Computed values

r2SCAN with semicore states predicts that an O atom (bonded to 2 In and 1 Ga at 1.84 to 2.12 Å) in low-density amorphous InGaZnO₄ (5.53 g/cm³) (defect-free, quenched sample 5) (remark: such values missed their lab check; a learned potential made the glass) has a ¹⁷O NMR quadrupolar coupling parameter C_Q of 4.91 MHz.